With PET-MAD-S 1.6 (machine-learned potential), we obtain for an indium dopant on a molybdenum site in MoTaS3Te (P2/m) (on 1 of 4 sublattice sites) (remark: doubtful: it includes the strain energy of another functional's geometry) a substitutional energy of 2.9 eV.

With HSE06, we obtain for a neutral missing yttrium atom (15-fold site) in Zn2AgY5 (Fmmm) (32-atom simulation cell) an electronic density of states near the Fermi level (within about 0.4 eV) of 0.881 states/eV per atom.

With HSE12s, we obtain for Ga4Al2As3Sb3 (P3m1) a computed largest Eg near the Fermi energy of 0.388 eV and a computed energy gap between occupied and unoccupied states of 0.388 eV.

Calculations on Dy2O2S (dysprosium oxysulfide) (P-3m1) with r2SCAN yield a largest on-site spin moment of 4.835 Bohr magnetons. Measurements on Dy2O2S (P-3m1) find an ordered moment of 4.41 μB (for Dy, 1.5 K).